{"formula": "VTiSnN₄", "sg": "Cmc2₁, orthorhombic", "xc": "PET-OMat-S (machine-learned potential)", "shear modulus (Hill average) [GPa]": 98.17, "Young's modulus (Hill average) [GPa]": 249.1, "Poisson's ratio (Hill average)": 0.269, "longitudinal speed of sound in a polycrystal [km/s]": 7.089, "transverse speed of sound in a polycrystal [km/s]": 3.987, "elastic Debye temperature [K]": 603.0}
{"formula": "B2 IrAl", "sg": "Pm-3m", "case": "+0.75% uniaxial strain along [001]", "xc": "r²SCAN", "volume [Å³/atom]": 13.5}
{"formula": "Ni₅Mg", "sg": "P-62m, hexagonal", "xc": "WC", "magnetic moment [μB/atom]": 0.32}
{"formula": "MnSe", "sg": "P-3m1, trigonal", "xc": "r²SCAN+rVV10", "calculated band gap [eV]": 1.47, "experimental value": "MnSe (NaCl type, Fm-3m): band gap = 2.5 eV"}
{"formula": "HgCaKSb", "sg": "P-43m, cubic", "xc": "r²SCAN", "calculated smallest direct gap [eV]": 1.341}
{"formula": "Zr6FeGaSn", "sg": "P-6", "xc": "r²SCAN", "lattice constant a [Å]": 7.944, "lattice constant c [Å]": 3.393, "density [g/cm³]": 7.088, "mean distance to the nearest neighbour [Å]": 2.763, "shortest distance from Sn to its first shell of neighbours [Å]": 3.041, "longest distance from Sn to its first shell of neighbours [Å]": 3.393}
{"formula": "Zn₈SSe₂Te₅", "sg": "Pmm2, orthorhombic", "xc": "PET-OMAD-S+D3(BJ) (machine-learned potential)", "formation energy [eV/atom]": -0.43}
{"formula": "MoWNbSe₆", "sg": "Cm, monoclinic", "case": "(010) biaxial strain, ε∥ = -3%, ε⊥ = 0", "xc": "r²SCAN+D3(BJ)", "mean distance to the nearest neighbour [Å]": 2.516, "shortest distance from Mo to its first shell of neighbours [Å]": 2.518, "longest distance from Mo to its first shell of neighbours [Å]": 2.523}
{"formula": "SnBa₆O₈", "sg": "Fm-3m, cubic", "xc": "EV93", "calculated smallest direct gap [eV]": 1.938}
{"formula": "Ti₂W₃Si₂C₇", "sg": "R3m, rhombohedral", "xc": "PBEsol", "formation energy [eV/atom]": 0.19}
{"formula": "ZrCu₄S₄", "sg": "I-42m, tetragonal", "xc": "LDA", "calculated band gap [eV]": 1.49}
{"formula": "Sc4AgNi2Hg", "sg": "R-3m", "xc": "PBEsol", "formation energy [eV/atom]": -0.39}
{"formula": "SrGa2AsPO7", "sg": "R3", "xc": "HSE06", "formation energy [eV/atom]": -2.06}
{"formula": "CoRu₇", "sg": "Fm-3m, cubic", "xc": "LDA", "density of states within about 0.2 eV of the Fermi level [states/eV per atom]": 1.055}
{"formula": "HfAg₂Ba₂S₅", "sg": "C2/m, monoclinic", "xc": "PBEsol", "calculated band gap [eV]": 0.21}
{"formula": "ZnI₂", "case": "nanosheet", "xc": "vdW-DF-C09", "electron affinity [eV]": 4.00}